[optB86b-vdW+SOC] TiAuAg in I4mm, tetragonal, at the lattice parameters of ScAuAg: electronic DOS in a window of about ±0.2 eV centered on the Fermi energy = 0.677 states/eV per atom, maximum local spin moment = 0.380 μ_B, magnitude of the largest atomic orbital magnetic moment = 0.032 μ_B
[HSE06] WAs in P4/nmm, tetragonal: electronic DOS in a window of about ±0.2 eV centered on the Fermi energy = 0.358 states/eV per atom, mean magnitude of the group velocity on the Fermi surface = 8.250 10⁵ m/s
[PBEsol] Ti5Zn3 in Cmmm, orthorhombic, at the lattice parameters of Ti5Al3: electronic DOS in a window of about ±0.2 eV centered on the Fermi energy = 1.227 states/eV per atom
[PBEsol] VNbWRu3 in P4mm, tetragonal, +0.8% isotropic strain within the (001) plane: electronic DOS in a window of about ±0.2 eV centered on the Fermi energy = 0.966 states/eV per atom, elastic strain energy = 1.619 meV atom⁻¹, average in-plane normal stress (+ tensile, − compressive) = 2.591 GPa
[PBEsol] Co2C in Pnnm, orthorhombic, -1.5% strain applied along the [100] axis (remark: doubtful: the average over energy may be far from the value at the Fermi level itself, and can even change the other way): electronic DOS in a window of about ±0.2 eV centered on the Fermi energy = 0.888 states/eV per atom
[PBEsol] NiSi in Pmmn, orthorhombic, under +3.6% shear between [010] and [100]: electronic DOS in a window of about ±0.2 eV centered on the Fermi energy = 0.284 states/eV per atom, mean magnitude of the group velocity on the Fermi surface = 5.757 10⁵ m/s, elastic strain energy = 5.968 meV atom⁻¹, shear stress σs = 4.668 GPa
[HSE06] TiMoMgC in P63mc: electronic DOS in a window of about ±0.2 eV centered on the Fermi energy = 0.441 states/eV per atom
[BEEF-vdW] Ru4RhNi in P3m1, trigonal, under 7.5 GPa: electronic DOS in a window of about ±0.2 eV centered on the Fermi energy = 1.081 states/eV per atom
[LDA] Hf2W in C2/m, monoclinic: electronic DOS in a window of about ±0.2 eV centered on the Fermi energy = 0.930 states/eV per atom
[r2SCAN-L] Ba3Ga4Si2 in C2/m: electronic DOS in a window of about ±0.2 eV centered on the Fermi energy = 0.438 states/eV per atom
[AM05] ordered YAs0.5Sb0.5 in P3m1, trigonal: electronic DOS in a window of about ±0.2 eV centered on the Fermi energy = 0.174 states/eV per atom
[HSE12s+SOC] WPt2Se3Te3 in Cm, monoclinic, under 4 GPa: electronic DOS in a window of about ±0.2 eV centered on the Fermi energy = 0.345 states/eV per atom
[PBEsol+SOC] HfTa2Fe3 in P4/mmm: electronic DOS in a window of about ±0.2 eV centered on the Fermi energy = 0.748 states/eV per atom, maximum local spin moment = 0.989 μ_B, magnitude of the largest atomic orbital magnetic moment = 0.035 μ_B
[r2SCAN] CoAgSn6 in R-3, rhombohedral: electronic DOS in a window of about ±0.2 eV centered on the Fermi energy = 0.445 states/eV per atom
[r2SCAN+D3(BJ)] AlSbSe2Te in P3m1, trigonal: electronic DOS in a window of about ±0.2 eV centered on the Fermi energy = 0.031 states/eV per atom, arithmetic mean of the Voigt and Reuss shear moduli = 19.06 GPa, E_VRH = 49.01 GPa, stiffness matrix element C11 = 87.69 GPa, stiffness matrix element C12 = 35.36 GPa, stiffness matrix element C13 = 15.51 GPa
[PBEsol+U+SOC] BaPd5 in F-43m: electronic DOS in a window of about ±0.2 eV centered on the Fermi energy = 0.761 states/eV per atom